Simulation summary

r2SCAN gives HfTaB₂ (Amm2) an electron-phonon mass enhancement parameter λ of 0.320 and an average distance an electron travels between collisions at 300 K of 10.19 nm.